- gas-phase reaction TiCl2(OH)2 → TiCl2(OH) + OH: a collision-limit estimate on PBE0-D3(BJ) (remark: not checked against measurements) log10 of an upper bound on the high-pressure rate constant in s⁻¹ at 200 °C -27.9, log10 of an upper bound on the high-pressure rate constant in s⁻¹ at 300 °C -19.9, log10 of an upper bound on the high-pressure rate constant in s⁻¹ at 400 °C -14.4